Calculated properties

Formula & Symmetry & System & Theory & Remark & Result \\
\hline
reaction H2* → 2 H* on Ru/Si-terminated CsCl-type RuSi(110) & - & - & r²SCAN+rVV10//rev-vdW-DF2 & not checked against measurements & reaction energy at infinite separation of the adsorbed species -0.07 eV \\
Al3Ti & No. 139 & interstitial chlorine (Cl_i) diffusion, [001] direction, where diffusivity is lowest & PBEsol + harmonic transition-state theory on rescaled r²SCAN geometries and vibrations & not checked against measurements; most of the impurity would be trapped at vacancies, so a measured diffusivity would be lower & log10 diffusivity (m²/s, T = 100 °C) -14.5; log10 diffusivity (m²/s, T = 400 °C) -10.6; log10 diffusivity (m²/s, T = 800 °C) -8.8; Arrhenius activation energy E_a of diffusion at 400 °C 0.64 eV; log10 of the diffusion pre-exponential factor D_0 (m²/s) at 400 °C -5.8 \\
pristine (0001) facet of α-phase Al2O3 & - & C atom (in CH3; bonded to 3 H, and to Al of the surface) of reacted AlHMe2 (split into CH3Al (on O), H (on Al) and CH3 (on Al)), surface concentration Γ = 0.73 nm⁻² & r²SCAN ΔSCF on r²SCAN+rVV10 geometries & not checked against measurements; other products may be lower & core-level C 1s binding-energy shift (relative to C bonded to 3 H and Al in gaseous AlHMe2) -2.01 eV; initial-state part of the C 1s shift (relative to C bonded to 3 H and Al in gaseous AlHMe2) -1.11 eV; final-state (screening) part of the C 1s shift (relative to C bonded to 3 H and Al in gaseous AlHMe2) -0.90 eV \\
aqueous cleavage of the Si-O bond of SiF-O at a corner of the cage Si4O6, whose other corners bear H (a cluster model of SiO2) by OH⁻ & - & 3 additional explicit water molecules, 1 M etchant, associative mechanism & PBE0-D3(BJ)/SMD//B3LYP-D4 & this method missed its lab check & ΔG(separated reactants → reactant complex) at 25 °C 37.0 kJ/mol; Gibbs free energy of the first transition state (Si-O bond formation and H transfer) relative to the separated reactants at 25 °C 40.8 kJ/mol; ΔG of the adduct intermediate with respect to the separate reactants at 25 °C -61.6 kJ/mol; ΔG(isolated reactants → transition state 2) for cleavage of the Si–O bond at 25 °C -56.6 kJ/mol; relative free energy of the product complex (PC) at 25 °C, with the sum of the isolated reactants set to zero -119.5 kJ/mol \\
CuAu-ordered GaAlAs2 & P-4m2 & Mo on Al's site, an ordered alloy & DFT-r2SCAN & - & Q_Bader(Mo), q = +1 0.95 e; Q_Bader(Mo), q = -1 0.70 e \\
antiparallel bilayer of HfS2 on ZrS2 in AbC CbA stacking & - & stacking listed bottom to top, anions in uppercase, layers strained to a common in-plane lattice constant & rev-vdW-DF2 & not checked against measurements & electrostatic potential step Δφ across the slab (vacuum above minus below) 41.2 mV \\
cubic BAs & - & pair made of a hydrogen interstitial and a hydrogen interstitial (H_i–H_i), charge 0, C3v symmetry, local vibrational mode: the 4th highest of 6, 2-fold degenerate & DFT-r2SCAN & the cell may be too small; may lie within the host's longitudinal optical band & harmonic vibrational wavenumber 762 cm⁻¹ \\
rutile TiO2 with 4 Ta for Ti and 1 Ti vacancy in 12 formula units & - & lowest arrangement found, stress-free, space group Pmmm, the ideal rutile cell's axes a ≤ b & DFT (LDA) & not checked against measurements; the rutile cell can't hold a distortion that may lower it; functionals disagree on whether it's polar; undoped rutile TiO2 comes out much too soft; includes local shifts around the defects & ionic polarization P_ion (nominal charges) 0.0 μC cm⁻² \\
amorphous Ga-Zn-O with Ga:Zn = 5:1 & - & O atom (bonded to 4 Ga at 1.91 to 2.16 Å), no defects, quench #1 & DFT-r2SCAN & such values missed their lab check; a learned potential made the glass & ¹⁷O C_Q -2.69 MHz; EFG asymmetry parameter η 0.70 \\
initial complex formed between WOCl4 and N2H4 in the gas phase before protolytic cleavage to WO(NH2NH)Cl3 and HCl & - & multiplicity: singlet & ωB97M-V//ωB97X-D3(BJ) & not checked against measurements & enthalpy at 298 K with respect to the infinitely separated reactants -101.8 kJ/mol \\
Ru interstitial in a-Si3N4 & - & defect charge +3, E_F at mid-gap, mean over cells (lowest-energy site in each) & r²SCAN+rVV10 on r²SCAN geometries & not checked against measurements; a learned potential made the glass; the guest binds to a flaw of the glass in some cells & solution energy referenced to bulk Ru 5.82 eV; solution energy with a gas-phase Ru atom as reference -0.85 eV \\
amorphous SiO2 film surface with an areal OH density of 4.1/nm² & - & bis(ethylcyclopentadienyl)ruthenium adsorbed on a full inhibitor layer of CF3COOH (bound by CF3COOH + OH* → C2O2F3* + H2O; 3.4 per nm²), 1.45 nm² supercell & r²SCAN+rVV10 & crowded by its periodic images; one patch of a glass that a learned potential made; the slab has a lower form & nearest-neighbor distance from the molecule's H to inhibitor F 2.51 Å; height of the precursor Ru atom above the topmost heavy atom of the undisturbed layer 0.2 Å; net Bader charge on the adsorbed molecule 0.05 e \\
otherwise Cl-covered Si(001)-2×1 & - & band of the bend of SeH bonded to Si (one mode per cell) at the reacting site after the step H2Se(g) → SeH* + H* (at the two atoms of one dimer (bare Si and bare Si)), 2.4 nm² cell & DFT-PBEsol & the product may have lower forms & ω_harm 653 cm⁻¹ \\
R3m-structured InGaZnO4 with 7.7×10²⁰ Sb atoms per cubic centimeter in place of 6.25% of its In atoms & - & crystalline, Ga and Zn in distinct layers, ordered neutral dopants, lattice constants fixed at pristine r2SCAN values, SOC neglected & DFT-r2SCAN & not checked against measurements & calculated mean energy of the in-gap impurity band above the valence band maximum 1.49 eV; calculated E_min − E_VBM for the impurity band in the gap 1.18 eV; calculated in-gap impurity band top (VBM = 0) 1.55 eV; electron filling of the in-gap dopant band 100 %; projection of the in-gap impurity band onto the Sb atom 29 %; weight of the in-gap impurity band on the neighbors of Sb 50 % \\
Al-doped rutile TiO2 with 2 Al replacing Ti and 1 O vacancy per 16 formula units & - & lowest arrangement found, (110) film strained 50% of the way to the lattice of MoO2, space group Cm & r²SCAN+rVV10 & not checked against measurements; the rutile cell can't hold a distortion that may lower it; for one orientation of the dopants & Ti effective coordination number 5.5; largest deviation of Ti from its ideal lattice site 0.38 Å; largest deviation of O from its ideal lattice site 0.17 Å \\
gas-phase ion-pair formation e⁻ + SnH2(OMe) → SnH(OMe)⁺ + H⁻ + e⁻ & - & - & B2GP-PLYP-D3(BJ)//ωB97X-D3(BJ) & not checked against measurements & thermodynamic threshold energy at 0 K 9.39 eV \\